First-principles data

- LaMgSi2 in I41/amd, r2SCAN lattice parameters and atomic positions: r²SCAN + SOC mean Fermi velocity 6.50 ×10⁵ m/s
- ScCuGe in P-62m, r2SCAN lattice parameters and atomic positions: LAK mean Fermi velocity 4.11 ×10⁵ m/s
- Ba3Rh4Ge16 in I4/mmm, r2SCAN lattice parameters and atomic positions: hybrid DFT (HSE06) mean Fermi velocity 5.04 ×10⁵ m/s
- KRh2P2 in I4/mmm, r2SCAN lattice parameters and atomic positions: DFT (r2SCAN) mean Fermi velocity 6.09 ×10⁵ m/s
- Lu7Te in Cmcm, crystal structure from r²SCAN, cell edges a, b, c in order of increasing length: hybrid DFT (HSE06) (remark: a lower, magnetic state may exist) mean Fermi velocity 2.90 ×10⁵ m/s
- TaReSi in P-62m, r2SCAN lattice parameters and atomic positions: DFT (PBEsol) mean Fermi velocity 2.84 ×10⁵ m/s
- SrIn2 in P63/mmc, r2SCAN structure: r²SCAN + SOC mean Fermi velocity 5.49 ×10⁵ m/s
- Cs2AgAuCl6 in Fm-3m, r2SCAN lattice parameters and atomic positions: r²SCAN + SOC (remark: without dispersion, so weakly bound layers or chains may lie too far apart) mean Fermi velocity 5.92 ×10⁵ m/s
- LaOsGe3 in I4mm, r2SCAN structure: r²SCAN + SOC mean Fermi velocity 5.38 ×10⁵ m/s
- ScPtP in Pnma, r2SCAN-relaxed structure, b < a < c: r²SCAN + SOC (remark: its Fermi surface is small, so slight doping could change this greatly) mean Fermi velocity 3.63 ×10⁵ m/s
- Ag2ScAl in Fm-3m, r2SCAN structure: DFT (PBEsol) mean Fermi velocity 6.47 ×10⁵ m/s
- Lu5Tl3 in P63/mcm, r2SCAN lattice parameters and atomic positions: LAK mean Fermi velocity 2.31 ×10⁵ m/s
- SrPdIn2 in Cmcm, after r2SCAN structural relaxation, unit cell with a < c < b: DFT (r2SCAN) mean Fermi velocity 7.22 ×10⁵ m/s
- h-ZrRuAs, r2SCAN lattice parameters and atomic positions: hybrid DFT (HSE06) mean Fermi velocity 3.18 ×10⁵ m/s
- Ca3Ir4Ge4 in I-43m, r2SCAN structure: hybrid DFT (HSE06) mean Fermi velocity 3.26 ×10⁵ m/s
- Ca2Pd2Ga in C2/c, r2SCAN-optimized geometry with lattice parameters b < c < a: DFT (PBEsol) mean Fermi velocity 5.34 ×10⁵ m/s
- Ba2Pd5Ge4 in Cmce, r2SCAN cell and atomic positions, with b > a > c: DFT (PBEsol) mean Fermi velocity 3.94 ×10⁵ m/s
- LuRhIn in Pnma, r2SCAN-relaxed structure, b < a < c: LAK mean Fermi velocity 5.60 ×10⁵ m/s
- Au2Be in I4/mmm, r2SCAN lattice parameters and atomic positions: DFT (PBEsol) mean Fermi velocity 12.5 ×10⁵ m/s
- bcc Cs, r2SCAN lattice parameters and atomic positions: DFT (r2SCAN) mean Fermi velocity 6.34 ×10⁵ m/s
- NiCuSb2 in P-3m1, r2SCAN lattice parameters and atomic positions: DFT (PBEsol) mean Fermi velocity 8.84 ×10⁵ m/s
- paolovite (Pd2Sn), r2SCAN-relaxed structure, b < a < c: r²SCAN + SOC mean Fermi velocity 6.99 ×10⁵ m/s
- Ni3P in I-4, r2SCAN structure: LAK mean Fermi velocity 2.44 ×10⁵ m/s
- palladinite (PdO), r2SCAN lattice parameters and atomic positions: LAK (remark: it has a gap, or nearly one, in some functional, so may be no metal) mean Fermi velocity 2.17 ×10⁵ m/s
- weberite-type Ag2Te2O7, after r2SCAN structural relaxation, unit cell with a < c < b: DFT (PBEsol) (remark: it has a gap, or nearly one, in some functional, so may be no metal) mean Fermi velocity 1.89 ×10⁵ m/s
- D022 Al3Ti in I4/mmm, r2SCAN structure: LAK mean Fermi velocity 5.91 ×10⁵ m/s
- YPt2Si2 in P4/nmm, r2SCAN lattice parameters and atomic positions: r²SCAN + SOC mean Fermi velocity 5.75 ×10⁵ m/s
- Nb3Al2C in P4132, r2SCAN lattice parameters and atomic positions: LAK mean Fermi velocity 3.20 ×10⁵ m/s
- C14 WBe2 in P63/mmc, r2SCAN structure: hybrid DFT (HSE06) mean Fermi velocity 5.11 ×10⁵ m/s
- MgPt5As in P4/mmm, r2SCAN lattice parameters and atomic positions: DFT (PBEsol) mean Fermi velocity 5.72 ×10⁵ m/s
- K6ZnBi5 in Pmmn, after r2SCAN structural relaxation, unit cell with a < c < b: hybrid DFT (HSE06) (remark: without dispersion, so weakly bound layers or chains may lie too far apart; its Fermi surface is small, so slight doping could change this greatly) mean Fermi velocity 4.20 ×10⁵ m/s
- filled skutterudite LaOs4P12 in Im-3, r2SCAN structure: r²SCAN + SOC mean Fermi velocity 2.39 ×10⁵ m/s